Computed values

LiCo3O4 (Cmmm) (at 20 GPa) was studied in DFT-PBE, where its N(E) within ~0.2 eV of EF equals 0.518 states/eV per atom, its spin polarisation near the Fermi level equals -29.29 % and its largest on-site spin moment equals 1.380 μ_B. VHfCN (R3m) (biaxial ε∥ = -1.5%, (0001) plane) was studied in WC, where its N(E) within ~0.2 eV of EF equals 0.406 states/eV per atom, its average Fermi velocity equals 4.287 10⁵ m/s, its strain-induced change in total energy equals 7.976 meV/atom and its mean biaxial stress (tension positive) equals -8.872 GPa. Within rSCAN, Fe6CoMnNi2 intermetallic (P4mm) is found to have a N(E) within ~0.2 eV of EF of 0.676 states/eV per atom, a spin polarisation near the Fermi level of -48.80 % and a largest on-site spin moment of 3.075 μ_B. Within DFT-r2SCAN, the iridium nickel silicide Ir2NiSi6 (I4/mmm) is found to have a N(E) within ~0.2 eV of EF of 0.254 states/eV per atom. Within WC, Ag3In intermetallic (P-3m1) (biaxially strained by +2.4% in the (0001) plane, cell otherwise fixed) is found to have a N(E) within ~0.2 eV of EF of 0.288 states/eV per atom. Within DFT-r2SCAN, ordered Ta0.5Nb0.5W (F-43m) is found to have a N(E) within ~0.2 eV of EF of 0.689 states/eV per atom and an average Fermi velocity of 6.855 10⁵ m/s. the tantalum niobium nitride TaNb2N3 (P-6m2) (biaxial ε∥ = +1.5%, (0001) plane) was studied in DFT-PBEsol, where its N(E) within ~0.2 eV of EF equals 0.113 states/eV per atom, its strain-induced change in total energy equals 11.30 meV/atom and its mean biaxial stress (tension positive) equals 11.19 GPa. AuAg3In2 (P-6m2) (+3.6% biaxial strain in the (0001) plane) was studied in PBEsol+D3(BJ), where its N(E) within ~0.2 eV of EF equals 0.230 states/eV per atom. Si2GeC (P-4m2) (ε = +1.6% along [110], all other strain components zero) was studied in DFT-PBE, where its N(E) within ~0.2 eV of EF equals 0.182 states/eV per atom, its average Fermi velocity equals 4.677 10⁵ m/s, its strain-induced change in total energy equals 2.227 meV/atom and its uniaxial stress σ (positive in tension) equals 2.808 GPa. Ti2CN (R-3m) (biaxial ε∥ = -3%, (0001) plane) was studied in DFT-PBE, where its N(E) within ~0.2 eV of EF equals 0.315 states/eV per atom, its strain-induced change in total energy equals 33.12 meV/atom and its mean biaxial stress (tension positive) equals -18.67 GPa. Within DFT (LDA), AgCd intermetallic (Pm-3m) is found to have a N(E) within ~0.2 eV of EF of 0.243 states/eV per atom, an average Fermi velocity of 14.78 10⁵ m/s, a free-carrier plasma energy averaged over all directions of 9.352 eV and a (ρλ)_avg over directions of 8.770 10⁻¹⁶ Ω m². AuGaSeTe (P4/mmm) was studied in DFT-r2SCAN, where its N(E) within ~0.2 eV of EF equals 0.357 states/eV per atom and its average Fermi velocity equals 10.80 10⁵ m/s. Co3PdMn2 (P3m1) was studied in DFT-r2SCAN, where its N(E) within ~0.2 eV of EF equals 0.888 states/eV per atom, its spin polarisation near the Fermi level equals -23.69 % and its largest on-site spin moment equals 2.341 μ_B. Within MS2, RuCo3Ni2 intermetallic (Pmmm) is found to have a N(E) within ~0.2 eV of EF of 0.928 states/eV per atom, a spin polarisation near the Fermi level of -16.53 % and a largest on-site spin moment of 1.826 μ_B. FeCoPtNi intermetallic (Pmmm) (biaxial ε∥ = -1%, (001) plane) was studied in DFT-PBE, where its N(E) within ~0.2 eV of EF equals 0.697 states/eV per atom, its average Fermi velocity equals 3.739 10⁵ m/s, its spin polarisation near the Fermi level equals -44.42 %, its largest on-site spin moment equals 2.885 μ_B, its strain-induced change in total energy equals 2.682 meV/atom and its mean biaxial stress (tension positive) equals -3.297 GPa. Within DFT-PBE, Ag3Cu2NiPb2 intermetallic (Amm2) (constrained to the Ag3Cu2NiSn2 lattice) is found to have a N(E) within ~0.2 eV of EF of 0.374 states/eV per atom.